We ran PBEsol on P substituting for S (next to 2 Hf and 1 Sb) in a sheet of HfSbS4 (1 in 24) and found that its substitution energy is 2.19 eV.
We ran PBEsol on Al on the Ge site (Al_Ge) in tetragonal ordered Ge₀.₂Si₀.₈ (I4₁/amd) (1 out of 10) and found that its substitution energy is 0.97 eV.